Simulation summary

Ba2TiSnO6 (P4/mmm), under uniaxial strain of +1.2% in the [001] direction by rigid-ion Morse (force field) => strain energy 1.053 meV atom⁻¹, uniaxial stress (+ tensile, − compressive) 2.061 GPa
Ca2FeSbO6 (P21/m), under biaxial strain of +3% in the (100) plane by MACE-MPA-0 (machine-learned potential) (remark: not the ground state) => strain energy 17.48 meV atom⁻¹, average in-plane normal stress (+ tensile, − compressive) 7.357 GPa
LaYO3 (Cm), under biaxial strain of +1% in the (001) plane by LDA => strain energy 2.137 meV atom⁻¹, average in-plane normal stress (+ tensile, − compressive) 2.503 GPa
Fe6Co2PtNi3 (Pm), (001)-plane biaxial strain: +2.4%, cell clamped out of plane by SevenNet-0 (machine-learned potential) => strain energy 16.27 meV atom⁻¹, average in-plane normal stress (+ tensile, − compressive) 8.755 GPa
hexagonal WSi2, under biaxial strain of -1% in the (11-20) plane by r2SCAN => strain energy 4.739 meV atom⁻¹, average in-plane normal stress (+ tensile, − compressive) -5.738 GPa
NbTi3Si2Ge2 (Pmm2), under biaxial strain of -0.8% in the (001) plane by PET-MAD-S 1.6 (machine-learned potential) => strain energy 1.035 meV atom⁻¹, average in-plane normal stress (+ tensile, − compressive) -1.282 GPa
Ti2C (Fd-3m), under biaxial strain of -1% in the (001) plane by GFN1-xTB (tight binding) => strain energy 2.286 meV atom⁻¹, average in-plane normal stress (+ tensile, − compressive) -3.178 GPa
Cd2ZnCl6 (P-3m1), under uniaxial strain of +1.5% in the [11-20] direction by PBE+D3(BJ) => strain energy 0.552 meV atom⁻¹, uniaxial stress (+ tensile, − compressive) 0.495 GPa
Cs2Na2Sb2O5 (Cm), (010)-plane biaxial strain: +2%, cell clamped out of plane by MACE-MPA-0 (machine-learned potential) => strain energy 2.153 meV atom⁻¹, average in-plane normal stress (+ tensile, − compressive) 0.647 GPa
In2GeSiO7 (Cm), under biaxial strain of -1% in the (001) plane by MACE-MPA-0 (machine-learned potential) => strain energy 1.305 meV atom⁻¹, average in-plane normal stress (+ tensile, − compressive) -1.604 GPa
KSrHfBiO6 (F-43m), under biaxial strain of -0.75% in the (111) plane by PBE => strain energy 1.397 meV atom⁻¹, average in-plane normal stress (+ tensile, − compressive) -1.865 GPa
Cu (Fm-3m), under biaxial strain of -0.8% in the (001) plane by GFN1-xTB (tight binding) => strain energy 0.228 meV atom⁻¹, average in-plane normal stress (+ tensile, − compressive) -0.350 GPa
SrTaNb2O6 (Amm2), under uniaxial strain of +1.6% in the [001] direction, other dimensions fixed by SevenNet-l3i5 (machine-learned potential) => strain energy 2.496 meV atom⁻¹, uniaxial stress (+ tensile, − compressive) 3.745 GPa
MgZnSn4O10 (Amm2), -1% biaxial strain in the (001) plane by rigid-ion Morse (force field) => strain energy 2.571 meV atom⁻¹, average in-plane normal stress (+ tensile, − compressive) -3.217 GPa
BaMo6S8 (R-3), -1.6% biaxial strain in the (0001) plane by PBEsol => strain energy 4.390 meV atom⁻¹, average in-plane normal stress (+ tensile, − compressive) -2.320 GPa
CuTe2Cl, atomically thin sheet, strained +1.2% along both in-plane axes by PBEsol => strain energy 0.812 meV atom⁻¹, avg. in-plane σ_2D (tension > 0) 0.293 N/m